First-principles data

MgHgSe2 (R3m), (11-20) surface, 6.4 Å film; r2SCAN+D3(BJ) (remark: doubtful: it includes the strain energy of another functional's geometry); surface energy: 0.49 J/m^2
alpha-MoB2(11-20) (#191), 10.6 Å slab; vdW-DF-cx (remark: doubtful: it includes the strain energy of another functional's geometry); surface energy: 2.71 J/m^2
ordered ZnS0.5Se0.5(11-20) (#156), 7.8 Å slab; PBEsol+D3(BJ) (remark: doubtful: it includes the strain energy of another functional's geometry); surface energy: 0.65 J/m^2
ordered Cd0.5Hg0.5Te(11-20) (#156), 4.7 Å slab; MACE-MPA-0 (machine-learned potential); surface energy: 0.10 J/m^2
ordered Mg0.5Zn0.5O(010) (#26), 22.4 Å slab; r²SCAN; surface energy: 1.43 J/m^2
W2TiVO8(010) (#65), 6.9 Å slab; MACE-MPA-0 (machine-learned potential); surface energy: 0.57 J/m^2
AuIn4(110) (#68), 5.6 Å slab; PBEsol; surface energy: 0.56 J/m^2
Ir4Pt(110) (#87), 4.3 Å slab; LDA (remark: doubtful: it includes the strain energy of another functional's geometry); surface energy: 3.86 J/m^2
NaCl-type ThSb(001), 9.4 Å slab; MACE-MPA-0 (machine-learned potential); surface energy: 0.68 J/m^2
beta-Sn(110) (#141), 6.3 Å slab; LDA; surface energy: 0.79 J/m^2 [experiment: Sn (I41/amd): mean surface energy 0.685 J/m² (solid-vapour, at the melting point)]
zinc-blende AlAs (F-43m), (110) surface, 8.1 Å film; r²SCAN; surface energy: 0.85 J/m^2
LaBi2(110) (#64), 6.9 Å slab; PET-MAD-S 1.6 (machine-learned potential); surface energy: 0.66 J/m^2
Cu(110), 3.8 Å slab; PET-OMAD-S (machine-learned potential); surface energy: 2.01 J/m^2 [experiment: Cu (Fm-3m): mean surface energy 1.7 J/m² (approximate, solid-vapour)]
CuPt-ordered InAs0.5Sb0.5(11-20) (#160), 6.7 Å slab; PBE; surface energy: 0.43 J/m^2
M'-type LuTaO4(010), 5.4 Å slab; MACE-MPA-0 (machine-learned potential); surface energy: 0.66 J/m^2
LaMnSi2(001) (#63), 4.0 Å slab; SevenNet-l3i5 (machine-learned potential); surface energy: 1.36 J/m^2